Simulation summary

Q: What does DFT (PBEsol) give for co-substituted antipolar Pbca-HfO₂ with Al at a cation fraction of 6.25% and H at an anion fraction of 3.12% (0 GPa, Hf₃₀Al₂O₆₂H₂ quasirandom supercell, single configuration) (remark: not checked against measurements)?
A: The energy relative to the polar Pca21 phase is -0.2 meV per formula unit.